Calculated properties

HSE run on Mg2Ga2Al3 (C2/m) finished: mean density of states in a window of roughly ±0.4 eV centred on EF = 0.257 states/eV per atom
HSE run on tetragonal MoRh4Pt4 (I4/mmm) finished: mean density of states in a window of roughly ±0.4 eV centred on EF = 0.727 states/eV per atom
GGA-PBEsol run on α-TiAu, Ge_Au, 1 out of 16 finished: mean density of states in a window of roughly ±0.4 eV centred on EF = 0.600 states/eV per atom
AM05 run on orthorhombic Ag2PO4 (Fddd) finished: mean density of states in a window of roughly ±0.4 eV centred on EF = 0.346 states/eV per atom